DFT results

RbCu3TeSe (space group P3m1) | DD-r2SCANH | computed Eg: 2.9 eV
Ga2AlN2As (space group P3m1) | hybrid DFT (HSE06) | computed Eg: 0.0 eV
PdAg (space group Fddd) | hybrid DFT (HSE06) | computed Eg: 0.0 eV
HfZrCO (space group R3m) | DFT (r2SCAN) | computed Eg: 0.0 eV
CaInAlTe4 (space group P4/nbm) | hybrid DFT (HSE06) | computed Eg: 1.2 eV
pyrite-type platinum dibismuthide | DFT (PBEsol) | computed Eg: 0.0 eV; vs experiment: band gap 0 eV (β, a metal, no gap)
BeAg2SiS4 (space group I-4) | r2SCAN+SOC | computed Eg: 2.7 eV
L21 MnIr2Ga | HSE12 | computed Eg: 0.0 eV